crystal  system  functional  Bader partial charge of the reacting gallium atom at the transition state [e]  Bader partial charge of the reacting carbon atom at the transition state [e]  Bader partial charge of the reacting nitrogen atom at the transition state [e]  Bader partial charge of the reacting hydrogen atom at the transition state [e]
otherwise H-covered GaN(0001), strained by −3.0% in its plane  reaction NH3(g) + CH3* → NH2* + CH4(g) (exchange with a surface group; the molecule's H atom bonds to the surface group's C atom, and the rest of the molecule stays on the surface) at a surface Ga atom, H on three top atoms in four, a neighbouring Ga bears H, 0.99 nm² cell  r2SCAN+rVV10  1.65  -0.42  -1.27  0.32